Simulation summary

DFT (LDA) run on WC-type MoC, P substituting for C (P_C), 1 in every 18 substituted finished: D(E) averaged from about 0.4 eV below to about 0.4 eV above EF = 0.230 states/eV per atom